Computed values

- CH3OH adsorbed on Mo(110) precovered with 5.3 I per nm², 1.12 nm² cell: optB88-vdW//rev-vdW-DF2 (remark: the same calculation in rev-vdW-DF2 missed its lab check on clean surfaces; the layer rearranges into a higher form than its reference, and a lower one may exist) adsorption energy (negative if bound) -0.73 eV, change in adsorption energy from the clean surface (positive if weaker) 0.14 eV
- Cl2 on the fluorinated (111) surface of bixbyite Y2O3 carrying 3.1 bridging F atoms per nm², adsorbed without dissociation, 0.52/nm²: RPBE-D3//r2SCAN+rVV10 (remark: not checked against measurements; partly dissociated, with a bond stretched by over 18%; at best metastable, as a reacted form is lower in r2SCAN+rVV10) adsorption energy (negative if bound) -0.50 eV